Calculated properties

compound & space group & system & functional & result \\
\hline
GeNiSi(110) & F-43m, cubic & 7.9 Å film & GGA-PBE & N(E) within ~0.2 eV of E_F 0.297 states/eV per atom \\
AgCo(11-20) & R-3m, rhombohedral & 8.1 Å film & GGA-PBE & N(E) within ~0.2 eV of E_F 1.114 states/eV per atom; spin polarization P close to the Fermi level -66.45 %; largest local magnetic moment (spin contribution) 1.869 Bohr magnetons \\
sodium zinc antimonide & P4/nmm, tetragonal & - & RPBE & N(E) within ~0.2 eV of E_F 0.065 states/eV per atom \\
copper(110) & - & 8.9 Å film & r²SCAN & N(E) within ~0.2 eV of E_F 0.273 states/eV per atom \\
Si6TaW2 & Fmmm, orthorhombic & - & LDA & N(E) within ~0.2 eV of E_F 0.259 states/eV per atom \\
CMo2N2Nb & P3m1, trigonal & - & GGA-PBE & N(E) within ~0.2 eV of E_F 0.332 states/eV per atom \\
fcc ruthenium & - & - & AM05 & N(E) within ~0.2 eV of E_F 1.105 states/eV per atom; average Fermi velocity 6.637 10⁵ m/s \\
MoN2Ti(10-10) & P-3m1, trigonal & 4.9 Å film & GGA-PBE & N(E) within ~0.2 eV of E_F 0.515 states/eV per atom \\
ZrWC2 & - & (11-20) film, about 9 Å thick (on the ordered crystal's own axes), with Ti for the outermost W & GGA-PBEsol & N(E) within ~0.2 eV of E_F 0.380 states/eV per atom; spin polarization P close to the Fermi level 11.39 %; largest local magnetic moment (spin contribution) 0.035 Bohr magnetons \\
TiMoSi4 & P2/c & (001) surface, 11.8 Å film & GGA-PBEsol & N(E) within ~0.2 eV of E_F 0.472 states/eV per atom \\
Al2Th(11-20) & P6/mmm, hexagonal & 11.0 Å film & r²SCAN+rVV10 & N(E) within ~0.2 eV of E_F 0.571 states/eV per atom \\
alpha-molybdenum digermanide(001) & - & 17.1 Å film & LDA & N(E) within ~0.2 eV of E_F 0.317 states/eV per atom \\